amorphous In-Ga-Zn oxide (In:Ga:Zn = 2:1:1), O atom (bonded to 2 In and 1 Zn; 2.60 Å from the defect) at an O vacancy holding one H (charge -1; as H on metal; the missing O was bonded to 2 In and 1 Ga; nearest metals In at 2.0 Å, In at 2.1 Å, Ga at 2.1 Å, Zn at 2.7 Å and Zn at 3.2 Å) by LAK on r²SCAN geometries (remark: such values missed their lab check; a learned potential made the glass; it may ionize in a larger cell; metals trap two of the electrons, and in HSE06 such forms are almost never as stable as charge +1) => quadrupole coupling C_Q of ¹⁷O 4.67 MHz
amorphous In-Ga-Zn-O (In:Ga:Zn = 1:2:1), O atom (bonded to 2 In and 2 Ga at 1.94 to 2.35 Å), quenched structure 6, no defects by r²SCAN with semicore states (remark: such values missed their lab check; a learned potential made the glass) => quadrupole coupling C_Q of ¹⁷O 2.53 MHz